{"compound": "Au2InSn", "space_group": "R3m", "method": "r²SCAN+D3(BJ)-ATM", "N(E) within ~0.2 eV of EF [states/eV per atom]": 0.379}
{"compound": "AgAu6Li", "space_group": "Cmmm", "system": "uniaxial strain ε = -0.75% along [010]", "method": "r2SCAN meta-GGA", "remark": "without LO-TO splitting", "maximum zone-center phonon frequency (no LO-TO splitting) [cm⁻¹]": 275}
{"compound": "IrSnTe4", "space_group": "C2/m", "system": "uniaxial strain ε = +3% along [001]", "method": "HSE06 hybrid DFT", "atomic volume [Å^3/atom]": 28.2}
{"compound": "PPtRu", "space_group": "F-43m", "method": "DFT-LDA", "atomic volume [Å^3/atom]": 14.1}
{"compound": "FeF4", "space_group": "Cmmm", "system": "-0.75% uniaxial strain along [100]", "method": "r2SCAN meta-GGA", "remark": "not the ground state", "highest spin moment of any atom [μB]": 3.190}
{"compound": "PtAu4", "space_group": "I4/m", "system": "-1.5% biaxial strain in the (100) plane", "method": "EAM (force field)", "atomic volume [Å^3/atom]": 17.3}
{"compound": "GeSSnTe", "space_group": "R3m", "method": "vdW-DF-C09", "remark": "doubtful: the gap is so narrow that the bands may be inverted", "directionally averaged hole effective mass (harmonic mean) [m_e]": 0.120}
{"compound": "BaCa2NbO9SrTa", "space_group": "P3m1", "method": "GGA-PBEsol", "atomic volume [Å^3/atom]": 15.4}